Computed values

## Al3B2P5 [R3m, #160]
TASK results
electron effective mass m*: 0.34 mₑ

## Ca3GeF2 [Cmcm, #63]
DFT-r2SCAN results
remark: without LO-TO splitting
highest optical phonon frequency at Γ: 450 1/cm

## Cd2Sc3InO8 [R-3m, #166]
DFT-r2SCAN results
static relative permittivity: 13.9

## In2GaAuO6 [P-1, #2]
DFT-r2SCAN results
remark: without LO-TO splitting
highest optical phonon frequency at Γ: 683 1/cm